1. Ti₅CuSb₃ (0001) surface (space group No. 193), Ti₃Sb₃-terminated, with Ti₂Cu beneath: r2SCAN workfunction 4.0 eV
2. Nb₂Ru₃Ge₂ (101̄4) surface (space group No. 160), terminated by a half layer of Ru, with NbGe beneath: r2SCAN workfunction 3.8 eV
3. VAu₅ (001) surface (space group No. 65), terminated by a half layer of Au, with VAu₂ beneath: r2SCAN workfunction 4.8 eV
4. Mg₁₇GaAl₁₁ (111̄) surface (space group No. 8), terminated by a half layer of Mg, with 2 Al, Mg, 2 Mg, Mg and GaAl₂ beneath: r2SCAN workfunction 3.8 eV
5. LuCuIn (space group P-62m), (11-21) surface, ending in CuIn over Lu: r2SCAN workfunction 4.2 eV
6. YCo₂Al₁₀ (001) surface (space group No. 63), YAl₄-terminated, with Al beneath: r2SCAN workfunction 3.9 eV
7. Sr2MnReO6 (space group P21/c), (001) surface, ending in half a plane of Sr2O2 over 2 O, MnRe, 2 O, Sr2O2 and 2 O: r2SCAN workfunction 2.1 eV
8. MnFe3B4 (space group Pmm2), (010) surface, ending in MnFeB2 over Fe2B2: r2SCAN workfunction 4.5 eV
9. Ba₂SrRuO₆ (101) surface (space group No. 87), terminated by a half layer of O, with Ba, O and O beneath: r2SCAN workfunction 3.9 eV
10. Mg₂B (101̄1) surface (space group No. 160), Mg-terminated, with Mg and Mg beneath: r2SCAN workfunction 3.4 eV
11. WBe₂₂ (110) surface (space group No. 227), terminated by 2 Be, with 2 Be and 2 Be beneath: r2SCAN workfunction 4.4 eV
12. antiperovskite Fe₃SnC (100) surface, Fe₂C-terminated, with FeSn beneath: r2SCAN workfunction 4.8 eV
13. Sr₂CoAuN (110) surface (space group No. 123), terminated by a half layer of Sr, with CoAuN beneath: r2SCAN workfunction 2.5 eV
14. ScIr₃B₄ (0001) surface (space group No. 176), terminated by a half layer of B, with ScIr₃B₃ beneath: r2SCAN workfunction 4.8 eV
15. RhIn3 (space group P42/mnm), (111) surface, ending in In over 2 In: r2SCAN workfunction 4.2 eV
16. TaRuPd2 (space group P4/mmm), (100) surface, ending in TaPd over RuPd: r2SCAN workfunction 4.5 eV
17. Ni₃Pt₄ (101̄1) surface (space group No. 146), Ni-terminated, with Pt, Pt, Pt, Ni and Pt beneath: r2SCAN workfunction 4.9 eV
18. SrZn₅ (101) surface (space group No. 62), Sr-terminated, with Zn beneath: r2SCAN workfunction 3.1 eV
19. USbTe (space group P4/nmm), (100) surface, ending in half a plane of USbTe over USbTe: r2SCAN+rVV10 workfunction 4.2 eV
20. SrLaRh₄ (100) surface (space group No. 216), terminated by a half layer of La, with 2 Rh beneath: r2SCAN workfunction 3.1 eV
21. Co₅Ni₂ (100) surface (space group No. 12), terminated by a half layer of Co, with Ni, Co and Co beneath: r2SCAN workfunction 4.4 eV
22. Ti₂Pt₂AlSb (112) surface (space group No. 122), terminated by 2 Ti, with Pt beneath: r2SCAN workfunction 3.6 eV
23. Fe₂B₇ (100) surface (space group No. 55), FeB₃-terminated, with 2 B beneath: r2SCAN workfunction 4.7 eV
24. Ti₃MoN₄ (110) surface (space group No. 221), terminated by a half layer of Ti₂N₂, with TiMoN₂ beneath: r2SCAN workfunction 3.2 eV
25. NbReSi (space group Ima2), (011) surface, ending in 2 Nb over 2 Si: r2SCAN workfunction 4.3 eV
26. Hg3Te2Se (space group Imm2), (011) surface, ending in half a plane of Hg over Te: r2SCAN+rVV10 workfunction 5.2 eV
27. B2 thorium monotelluride (110) surface, ThTe-terminated, with ThTe beneath: r2SCAN+rVV10 workfunction 2.6 eV
28. Ca₂NiSn₆ (001) surface (space group No. 38), Ca-terminated, with Sn beneath: r2SCAN workfunction 2.5 eV
29. zinc-blende cadmium(II) oxide (111) surface, Cd-terminated, with O beneath: r2SCAN workfunction 3.0 eV
30. YbAg (100) surface (space group No. 221), Yb-terminated, with Ag beneath: r2SCAN workfunction 3.2 eV
31. Hf₂Zr₂C₃ (100) surface (space group No. 12), terminated by a half layer of C, with Zr beneath: r2SCAN workfunction 4.8 eV
32. Zr₅Si₂Te (101) surface (space group No. 140), Si-terminated, with Zr beneath: r2SCAN workfunction 3.8 eV